Formula, Symmetry, Functional, Result
InGaAlP3, P3m1, DFT-PBEsol, elastic constant C13 41.97 GPa; elastic constant C33 157.0 GPa; elastic constant C44 36.90 GPa; Poisson's ratio (Hill average) 0.272; Vickers hardness (empirical estimate) 6.351 GPa; longitudinal speed of sound in a polycrystal 5.907 km/s
Al3P2As, P3m1, DFT-PBEsol, elastic constant C13 43.72 GPa; elastic constant C33 157.7 GPa; elastic constant C44 38.36 GPa
Al3As2Sb, P3m1, vdW-DF-cx, elastic constant C13 32.72 GPa; elastic constant C33 124.2 GPa; elastic constant C44 30.28 GPa
hexagonal niobium diboride, -, DFT-PBEsol, elastic constant C13 193.1 GPa; elastic constant C33 472.7 GPa; elastic constant C44 237.6 GPa; Drude plasma energy (mean over directions) 8.519 eV; Drude plasma energy (in the basal plane) 8.368 eV; Drude plasma energy (along c) 8.813 eV